First-principles data

With r2SCAN, we obtain for a (110) slab of face-centered cubic yttrium a surface energy of 1.1 J/m2.
Calculations on a (211) slab of V6MnSi [Pm-3] with r2SCAN yield a surface energy of 2.7 J/m2.
Calculations on the (210) surface of ErIrP [Pnma] with r2SCAN yield a surface energy of 1.2 J/m2.
With r2SCAN+rVV10, we obtain for a (10-10) slab of Cs3Tb2Br9 [R-3c] a surface energy of 0.2 J/m2.
Calculations on a (211) slab of YNi27Si26 [Pm-3m] (without spin polarization) with r2SCAN (remark: perhaps lowered by a distortion) yield a surface energy of 0.5 J/m2.
With r2SCAN+rVV10, we obtain for a (001) slab of BiZrO3F [P-1] a surface energy of 0.8 J/m2.
With r2SCAN+rVV10, we obtain for a (001) slab of MgHg2Cd2Te5 [I-4m2] a surface energy of 0.2 J/m2.
With r2SCAN+U, we obtain for a (01-1) slab of Y16Mo15O48Te [P-1] a surface energy of 1.4 J/m2.
With r2SCAN, we obtain for a (105) slab of Sc2ZrN3 [Immm] a surface energy of 1.8 J/m2.
With r2SCAN+rVV10, we obtain for the (210) surface of Nb3Ir [Pm-3n] a surface energy of 3.1 J/m2.
Calculations on a (010) slab of HgBiSb [C2/m] with r2SCAN+rVV10 yield a surface energy of 0.4 J/m2.
Calculations on the (01-15) surface of Sb(N3)3 [R-3] with r2SCAN+rVV10 yield a surface energy of 0.2 J/m2.
With r2SCAN, we obtain for a (31-2) slab of Ti5N4 [C2/m] a surface energy of 1.6 J/m2.
Calculations on a (001) slab of Hf3CoGe3 [C2/m] (without spin polarization) with r2SCAN yield a surface energy of 1.6 J/m2.
Calculations on a (221) slab of cubic SrTaO3 with r2SCAN+rVV10 yield a surface energy of 1.5 J/m2.
With r2SCAN, we obtain for the (001) surface of MnFeAl [P4/nmm] a surface energy of 2.0 J/m2.